{"formula": "Ru at a Σ = 13 (431)[1̄11] symmetric tilt GB in body-centred cubic Mo", "case": "Γ = 1/1.01 atoms/nm²", "xc": "PBEsol", "remark": "the same calculation in r2SCAN missed its lab check", "impurity segregation energy from substitutional solution in bulk molybdenum, energetically most favourable site (negative if bound) [eV]": -0.83}